| compound | case | method | remark | energy released on binding a free OH radical (positive if bound), charge 0 throughout [eV] | binding energy (positive if bound) relative to a free OH radical (Fermi level at the VBM of 4H-SiC) [eV] | binding energy (positive if bound) relative to a free OH radical (Fermi level at mid-gap of 4H-SiC) [eV] | binding energy (positive if bound) relative to a free OH radical (Fermi level at the CBM of 4H-SiC) [eV] |
|---|---|---|---|---|---|---|---|
| a Si dangling bond (backed by two C and one N) with added OH near the interface of nitrided SiO2 on 4H-SiC(11-20) | 0.7 Å into the 4H-SiC from interface 2 | HSE | one site in one model; the site was built around H, so may be tight; a lower structure may be missing; its depth differs with its charge; not checked against measurements | 5.37 | 3.96 | 5.37 | 5.00 |